Calculated properties

compound; space group; functional; remark; ΔH_f [eV atom⁻¹]
TaWCo₃Ni₃; Amm2, no. 38; optB88-vdW; doubtful: it includes the strain energy of another functional's geometry; -0.21
Pb₃SrTa₂O₉; P3̄m1, no. 164; MS0; doubtful: it includes the strain energy of another functional's geometry; -2.23